Computed values

PBEsol predicts that Au5 Lu2 Y1 (Amm2, No. 38) has an avg. distance from Lu to its 8 NNs of 2.951 Å.
r2SCAN gives M'-LuTaO4 (P2/c) an avg. distance from Lu to its 8 NNs of 2.341 Å.
r2SCAN gives Lu5 Sc1 Si1 Zn5 (Cmm2, No. 35) an avg. distance from Lu to its 8 NNs of 2.972 Å.